Simulation summary

B2GP-PLYP-D3(BJ)//ωB97X-D3(BJ) predicts that gaseous GeMe3(NCO) (name: (isocyanato)trimethylgermane) (remark: not checked against measurements; the ion is at best metastable) has a vertical photodetachment energy of the anion of 0.91 eV.

HSE06-D3(BJ)//r2SCAN+rVV10 gives the reaction O-H* + Hf(NMe2)4 → O-Hf(NMe2)3* + HNMe2 (Hf(NMe2)4 = tetrakis(dimethylamido)hafnium) at a full inhibitor layer of 3-hexyne (bound by hexyne + H* → C6H11*; 2.7 per nm²) on amorphous TiO2 with 4.1 OH per nm² (1.46 nm² cell) (remark: not checked against measurements; one patch of a glass that a learned potential made) a reaction energy between isolated reactants and isolated products of -0.35 eV.

r2SCAN+rVV10//rev-vdW-DF2 gives adsorbed CHCHCHCHC on Ru(0001) (remark: the same calculation in rev-vdW-DF2 missed its lab check) a formation energy (reference species: CH₄(g), H₂(g)) of 3.99 eV.

RPBE ΔSCF on r2SCAN+rVV10 geometries predicts that a surface Ru atom (bonded to H, 6 Al and 4 Ru; level with the adsorbate-free surface's top heavy atom; one of 2 alike) beside intact adsorbed Zr(NMe2)4 on pristine RuAl (110) facet (coverage 1.00 per nm²) (remark: its lab check passed, but had no case like this) has a Ru 3d5/2 binding energy shift relative to the substrate peak of -0.12 eV.

r2SCAN-D4//ωB97X-D3(BJ) gives ion-pair production in the gas phase (e + Si(GeH₃)F₃ → Si(GeH₃)F₂⁺ + F⁻ + e) (remark: not checked against measurements) a 0 K thermochemical threshold energy of 10.97 eV.

a collision-limit estimate on r2SCAN-D4//PBE0-D3(BJ) predicts that the gas-phase reaction [GaHMe2]2 → 2 GaHMe2 (remark: not checked against measurements) has a common logarithm of an upper bound on the high-pressure-limit rate constant in s⁻¹ at 200 °C of 7.2, a common logarithm of an upper bound on the high-pressure-limit rate constant in s⁻¹ at 300 °C of 9.3 and a common logarithm of an upper bound on the high-pressure-limit rate constant in s⁻¹ at 400 °C of 10.7.

HSE06 on r2SCAN geometries gives an O vacancy (charge +1; the missing O was bonded to 1 Ga and 3 Zn; nearest metals Ga at 1.5 Å, Zn at 1.9 Å, Zn at 2.2 Å, Zn at 2.3 Å and Zn at 3.4 Å) in amorphous ternary oxide containing gallium and zinc in a mole ratio of 1 to 5 (remark: not checked against measurements; a learned potential made the glass; this form is never the stable one in HSE06) a standard deviation of the complete electron paramagnetic resonance line shape from hyperfine coupling to indium, gallium and hydrogen nuclei of 44.2 mT, a root-mean-square width of the entire electron spin resonance spectrum arising from indium, gallium and hydrogen hyperfine interactions (neglecting the nucleus that broadens it most) of 0.3 mT and a spin-density participation ratio normalised to a cell of about 150 atoms of 0.052.

r2SCAN+rVV10//rev-vdW-DF2 gives an adlayer of CH₃O on the Si termination of NbSi₂(101̄2) (1.53 nm² cell) (remark: not checked against measurements; the surface itself rearranges; may be far too high, as forms that rebuild the surface were set aside) an average formation energy per adsorbate at a coverage of 12.4 nm⁻², relative to gas-phase CH₄, H₂O and H₂ of 0.58 eV and an average formation energy per adsorbate at a coverage of 13.0 nm⁻², relative to gas-phase CH₄, H₂O and H₂ of 0.69 eV.

PBE0-D3(BJ) predicts that the gas-phase reaction BiH2(OEt) → BiH2(OH) + C2H4 (remark: not checked against measurements) has a reaction enthalpy ΔHr at T = 298 K of 74.8 kJ mol⁻¹ and a reaction entropy at 298 K and 1 bar of 157 J/(mol K).

optB86b-vdW on r2SCAN geometries gives vacancy-mediated Au diffusion in TiAl₃ in I4/mmm (on Al's site, paired with a vacancy of Al) (remark: the same calculation in r2SCAN missed its lab check) an activation energy of diffusion at a fixed vacancy concentration of 0.89 eV.

HSE predicts that the H-Si pair (Hᵢ–Si_Al) in sapphire (Al₂O₃) (in its lowest form at each charge) (remark: the supercell may bias an open shell's anisotropy; not checked against measurements) has a min eig(Pij), elastic dipole tensor, q = -1, EF − E_VBM = 0 (positive for expansion) of 8.8 eV, a P2 (principal elastic dipole components ordered P1 ≤ P2 ≤ P3, positive = expansive), q = -1, EF = E_VBM of 20.1 eV and a maximum eigenvalue of the elastic dipole tensor Pij for q = -1 and EF = E_VBM (positive = expansive) of 20.1 eV.

PBE0-D3(BJ)//ωB97X-D3(BJ) predicts that the protolytic elimination of CH₄ from Zn(CH₃)₂ + CH₃OH to form Zn(CH₃O)(CH₃) in the gas phase has an enthalpy change of the reaction at 298 K of -55.5 kJ mol⁻¹.

HSE06 on r2SCAN geometries predicts that an O atom (bonded to 2 In and 1 Ga; 3.70 Å from the defect) at interstitial H (charge +1; as a hydroxyl; nearest metals In at 2.5 Å, In at 2.6 Å, In at 2.8 Å, Ga at 3.1 Å and In at 3.1 Å) in a-InGaZnO (In:Ga:Zn = 4:1:1) (remark: such values missed their lab check; a learned potential made the glass) has a ¹⁷O quadrupole coupling C_Q (eQV_zz/h) of 5.56 MHz.

transition-state theory on r2SCAN+rVV10 gives the reaction O-H* + Ru(EtCp)(dmpd) → O-Ru(EtCp)* + Hdmpd (Ru(EtCp)(dmpd) = (2,4-dimethylpentadienyl)(ethylcyclopentadienyl)ruthenium) at a full inhibitor layer of acetic acid (bound by AcOH + OH* → C2H3O2* + H2O; 0.7 per nm²) on SiOCH, modeled as methylated amorphous SiO₂ with 2.8 Si-CH₃ and 1.4 OH per nm² (1.45 nm² cell, gas at 10 Pa) (remark: not checked against measurements; one patch of a glass that a learned potential made; the slab may have a lower form; the top may be a constrained point on the way into the layer; with estimated vibrations) a common logarithm of the net per-site reaction rate in s⁻¹ at 150 °C, competition from other reactions ignored of -15.8, a common logarithm of the net per-site reaction rate in s⁻¹ at 250 °C, competition from other reactions ignored of -11.9 and a common logarithm of the net per-site reaction rate in s⁻¹ at 350 °C, competition from other reactions ignored of -9.4.

ωB97M-V//ωB97X-D3(BJ) gives neutral loss of CO on electron ionization of gaseous Mo(C₂H₄)(CO)₂ (products: Mo(C₂H₄)(CO)⁺ + CO + 2 e⁻) (remark: not checked against measurements; a ground state's spin is unsure) a 0 K thermochemical threshold energy of 8.20 eV.

GGA-PBEsol gives the interfacial boron interstitial in coincidence-matched CoSi₂(111)/Ti(0001) with the CoSi₂ slab terminated by Si (one solute atom per 0.86 nm², matched at 7:12 surface cells, rotated by 10.9°, Ti strained by -2.2% and -2.2%) (remark: not checked against measurements; an idealized interface, with no sites tried inside the Ti; the partner has distorted; the interface was relaxed in a higher electronic state) a ground-state-site segregation energy from an interstitial site in bulk CoSi₂ (negative if energetically favourable) of -3.29 eV.

r2SCAN + defect scattering theory gives off-center Cl on the Pt site in PtSi in Pnma (remark: not checked against measurements; the crystal distorts easily, so it may depend on the cell; may depend on the cell's size; another form has nearly the same energy) a direction-averaged residual resistivity per atomic percent in the dilute limit of 52.1 μΩ cm per at.%.

rev-vdW-DF2 gives CH₃C/δ-Ni₂Si(100), Ni-terminated surface (lattice constants c > a > b) (1.05 nm² cell) (remark: lies above a mixture of thinner and denser layers in rev-vdW-DF2) a Φ(θ = 3.8 nm⁻²) of 3.71 eV, an adsorbate Bader charge, averaged over the adlayer, at 3.8 adsorbates/nm² of -1.00 e, a Φ(θ = 6.7 nm⁻²) of 3.82 eV and an adsorbate Bader charge, averaged over the adlayer, at 6.7 adsorbates/nm² of -0.87 e.

ωB97M(2)//PBE0-D3(BJ) gives the gas-phase reaction AlH2(NH2) → AlH + NH3 (remark: not checked against measurements) a reaction enthalpy ΔHr at T = 298 K of 211.6 kJ mol⁻¹.

r²SCAN predicts that a film of tantalum-terminated, (111)-oriented rock-salt TaN, 3 atomic planes thick, between two (110) faces of C11b-phase MoSi₂ (listed from the bottom up, matched at 3:7:3 surface cells, strained by up to 3.3%, each crystal's close-packed rows turned from the last one's by 19° then 19°) (remark: an idealized interface) has an interplanar spacing across the interface between TaN and the upper MoSi₂ of 2.32 angstrom, a shortest N–Si interatomic distance at the upper MoSi₂/TaN interface of 3.68 angstrom, a shortest N–Mo interatomic distance at the upper MoSi₂/TaN interface of 3.73 angstrom, a shortest Ta–Si interatomic distance at the upper MoSi₂/TaN interface of 2.47 angstrom and a shortest Ta–Mo interatomic distance at the upper MoSi₂/TaN interface of 2.66 angstrom.

PBE0-D3(BJ)//ωB97X-D3(BJ) predicts that the gas-phase ion-pair formation e⁻ + Ni(OH)(acac) → Ni(acac)⁺ + OH⁻ + e⁻ (acac: acetylacetonato) (remark: not checked against measurements) has a 0 K thermochemical threshold energy of 9.08 eV.

PBE0-D3(BJ)//ωB97X-D3(BJ) predicts that the reactant complex of the gas-phase reaction RuCp2 + SiH(OSiH3)3 → RuHCp + Si(OSiH3)3(cyclo[CHCHCHCHCH]) (singlet; second reactant: a molecular model of a hydride; surface modeled: silica) (remark: not checked against measurements) has an enthalpy change from the free reactants at 298 K of 94.3 kJ mol⁻¹.

r2SCAN+rVV10 with HSE06 band edges predicts that W replacing As (WAs) in As₂Se₃ in C2/m (on the 4i site with 6 Se neighbours at a mean 2.68 Å) (remark: spin-orbit coupling matters here, and is left out; less sure for a partly filled d or f shell; a charge may not be stable; this method missed its lab check) has a (3-/4-) thermodynamic transition level above the valence band edge of 0.99 eV and a (3-/4-) thermodynamic transition level below the conduction band edge of 0.07 eV.

r2SCAN+rVV10 gives a perovskite SrTiO₃ supercell of 4 formula units with 2 Ti replaced by In and 1 O removed (lowest arrangement found, stress-free, space group Cm, pseudocubic axes a ≤ b ≤ c) (remark: not checked against measurements; omits the quantum motion that keeps real SrTiO3 non-polar; includes local shifts around the defects) a mean polar off-centring of titanium along the a axis of 0.000 angstrom, a mean Ti polar displacement ⟨ub⟩ of 0.116 angstrom, an average polar displacement of Ti along c of 0.211 angstrom and an ionic polarization calculated from formal charges of 24.3 μC/cm2.

ωB97X-D3(BJ) gives gaseous TiF3Cl⁺ (doublet, cation of: chlorotrifluorotitanium) a r(Ti-F) (center to ligand) of 1.701 angstrom, a Ti–Cl distance of 2.485 angstrom, a smallest angle between Ti–Cl and Ti–F bonds at the same Ti atom of 99 °, a ∠(Cl–Ti–F)_max of 107 °, a smallest F–Ti–F bond angle of 114 ° and a largest F–Ti–F bond angle of 115 °.

DFT-LDA gives wurtzite GaN with Zn on 4.17% of the cation sites and Zr on 4.17% of the cation sites (stress-free, one quasi-random Ga44Zn2Zr2N48 cell) (remark: not checked against measurements) a k_t² of 2.3 %.

LC-ωPBE-D3(BJ)/SMD//B3LYP-D4 with no outer waters predicts that the aqueous conversion of [In(C5H10NO2S)(H2O)4]²⁺ (pentagonal bipyramidal, singlet, ligand bound by 1 amine N, 1 carboxyl O and 1 thioether S) to [In(C5H11NO2S)(OH)(H2O)4]²⁺ (octahedral, singlet, ligand bound by 1 carboxyl O, protonated at amine N) (balanced by liquid water; ligand, in any protonation state: L-methioninate) (remark: not checked against measurements) has a ΔG°(25 °C) of 11.0 kJ mol⁻¹.

r²SCAN predicts that F replacing As (FAs) in zinc-blende GaAs (charge +2, atom: As with 4 Ga at 2.39 to 2.49 Å, 4.7 Å from the defect) has a net Bader charge on As in the ground state of -0.65 e and a Δq_Bader(As) relative to the pristine bulk of 0.02 e.

HISS gives H_i near the Si₃N₄/Al₀.₂₅Ga₀.₇₅N interface, both polar faces of Al₀.₂₅Ga₀.₇₅N (1.7 Å into the amorphous Si3N4 from interface 1, the metal face, (0001), of Al0.25Ga0.75N against Si3N4, bonded to 1 N at charge +1, bonded to 1 Ga at charge -1, Fermi level at the VBM of Al0.25Ga0.75N, against H2 molecules) (remark: one site in one model; not checked against measurements) an E_f (q = -1) of 3.79 eV.

ωB97M-V/C-PCM//B3LYP-D4 predicts that the breaking of the Ti-O bond in a cluster model of TiO₂, Ti(OH)₃-OTi(OH)₃, on reaction with F⁻ in the aqueous phase (3 further explicit waters, etchant at 1 mol/L, a path on which the metal first binds the new group) (remark: this method missed its lab check; the metal has fewer neighbors than in many solids, so may react far more easily than its film; the metal may hold too few waters; ωB97M-V's barriers on metals are below measured ones; forms with a further bridge, which can be much lower, were left out) has an overall free-energy barrier ΔG‡ (25 °C, largest climb from the reactants or any earlier minimum) of 46.5 kJ mol⁻¹ and a common logarithm of the transition-state theory (TST) rate per bond per second in 1 molar etchant at 25 °C of 4.6.

r2SCAN-D4//ωB97X-D3(BJ) gives the gas-phase ligand exchange RhCl3 + Zn(C2H5)2 → Rh(C2H5)Cl2 + Zn(C2H5)Cl (remark: not checked against measurements; a ground state's spin is unsure) a ΔH‡ (298 K, singlet path, vs. separated reactants) of -37.3 kJ mol⁻¹.

LAK on r2SCAN geometries gives an O atom (bonded to 1 In and 2 Ga; 3.02 Å from the defect) at an O vacancy (charge +2; the missing O was bonded to 2 In, 1 Ga and 1 Zn; nearest metals Zn at 2.2 Å, In at 2.5 Å, In at 2.6 Å, Ga at 3.0 Å and Ga at 3.3 Å) in amorphous InGaZnO4 of low density (5.53 g/cm³) (remark: such values missed their lab check; a learned potential made the glass; includes a lasting rearrangement of the glass) a ¹⁷O quadrupole coupling C_Q (eQV_zz/h) of 5.40 MHz.